{"compound": "Si DB (SiO2≡Si•) near the SiO2/strained Si0.75Ge0.25(110) interface (Si0.75Ge0.25 lattice-matched to Si)", "system": "1.4 Å into the amorphous SiO2 from interface 1, total charge 0, reaction: Si• + H2S → Si-SH + H", "method": "HSE06", "remark": "one path at one site in one model; the bonds that change differ from those named; the released atom ends up bonded, not free; an end point may not be fully relaxed; the path dips below its start; not checked against measurements", "reaction energy, ΔE [eV]": -1.30}